Calculated properties

[rev-vdW-DF2] CHNH adsorbed on Pt(111): shortest C-Pt distance (adsorbate C, surface Pt) = 1.96 angstrom, shortest N-Pt distance (adsorbate N, surface Pt) = 2.04 angstrom, C-H bond length of the adsorbed species = 1.10 angstrom, C-N bond length of the adsorbed species = 1.29 angstrom, N-H bond length of the adsorbed species = 1.02 angstrom